DFT results

1. pre-reaction complex of the gas-phase protolysis NbI5 + CH3OH → Nb(CH3O)I4 + HI, singlet spin state: ωB97X-D3(BJ) entropy change from the isolated reactants at 298 K and 1 bar -151.6 J/(mol K), total Hirshfeld charge of the reactant 1 fragment -0.14 e